First-principles data

We ran PBEsol ΔSCF on r2SCAN+rVV10 geometries on an F atom (in C2F3O2; bonded to C; one of 3 alike) of the adsorbed product of the step OH* + CF3COOH → O2CCF3* + H2O on hydroxyl-covered β-Ga₂O₃(010) slab with 5.8 terminal and 5.8 bridging OH per nm² of surface (θ = 0.73 nm⁻²) (remark: its lab check passed, but had no case like this; the product may have lower forms) and found that its EB(F 1s) (adsorbate-free surface E_vac = 0, calibrated to one experimental line) is 693.27 eV.
We ran r2SCAN ΔSCF on HSE06+D3(BJ) geometries on an added F atom (bonded to 2 Hf at 2.07 to 2.18 Å with an angle of 100°; 1.0 Å into the amorphous HfO2 from the interface) at an O vacancy with added F (charge +1; 1.0 Å into the amorphous HfO2 from the interface) in a stack of amorphous HfO2 on monolayer MoS2 (remark: atoms' shifts narrowly missed their lab check; one small model of the interface) and found that its F 1s binding energy referenced to the valence band maximum of monolayer MoS₂, single-line calibrated is 684.10 eV.
We ran HSE06 ΔSCF on an added F atom (bonded to 1 Al at 1.73 Å; 1.4 Å into the amorphous Al2O3 from the interface) at an O vacancy with added F (charge +1; 1.4 Å into the amorphous Al2O3 from the interface) in a stack of amorphous Al2O3 on bixbyite In2O3(001) (remark: atoms' shifts narrowly missed their lab check; one small model of the interface) and found that its core-level F 1s binding energy (from the valence band maximum of bixbyite In2O3, calibrated to one measured line) is 682.69 eV.
We ran r2SCAN ΔSCF on r2SCAN+rVV10 geometries on an F atom (bonded to 2 W of the surface; one of 2 alike) of reacted SF4 (split into S (on W) and 4 × F (on W)) on bare W(110) slab (θ = 0.88 nm⁻²) (remark: its lab check passed, but had no case like this; other products may be lower) and found that its F 1s core-level binding energy relative to EF (calibrated against one experimental peak) is 684.44 eV.
We ran HSE06 ΔSCF on r2SCAN+rVV10 geometries on an F atom (in C5HF6O2; bonded to C; one of 6 alike) of reacted hexafluoroacetylacetone (enol) (split into C5HF6O2 (on Sn) and H (on O)) on clean rutile SnO₂(110) (θ = 0.78 nm⁻²) (remark: its lab check passed, but had no case like this; other products may be lower) and found that its EB(F 1s) (adsorbate-free surface E_vac = 0, calibrated to one experimental line) is 693.86 eV.
We ran r2SCAN ΔSCF on r2SCAN+rVV10 geometries on an F atom (bonded to 2 Hf of the surface; accepting an H bond from O) of reacted hexafluorobutadiene (split into F (on Hf) and C4F5 (on O)) on hydroxylated monoclinic HfO2(-111), with 2.3 terminal OH, 2.3 bridging OH and 2.3 H2O per nm² (coverage 0.76 per nm²) (remark: its lab check passed, but had no case like this; other products may be lower) and found that its EB(F 1s) (adsorbate-free surface E_vac = 0, calibrated to one experimental line) is 689.68 eV.
When an F atom (in a molecule with no bond to the surface; bonded to Cl) of intact adsorbed ClF3 on amorphous InGaZnO4 with 6.9 OH per nm² (coverage 0.86 per nm²) is calculated with PBEsol ΔSCF on r2SCAN+rVV10 geometries (remark: its lab check passed, but had no case like this; one small patch, and a learned potential made the glass; the surface is metastable, as it has a lower form; at best metastable, as a reacted form is lower; less sure, as electrons probably drifted into a level that the hole pulls down), the EB(F 1s) (adsorbate-free surface E_vac = 0, calibrated to one experimental line) is 689.82 eV.
When a surface F atom (bonded to Ga, and to Hf of the adsorbate; 0.2 Å above the adsorbate-free surface's top heavy atom; one of 2 alike) beside reacted Hf(NMe2)4 (turned into C8H25HfN4 (with H from the slab, on F)) on GaN(10-10), with one F on each top Ga and one H on each top N (θ = 1.01 nm⁻²) is calculated with PBEsol ΔSCF on r2SCAN+rVV10 geometries (remark: its lab check passed, but had no case like this; other products may be lower), the EB(F 1s) (adsorbate-free surface E_vac = 0, calibrated to one experimental line) is 691.70 eV.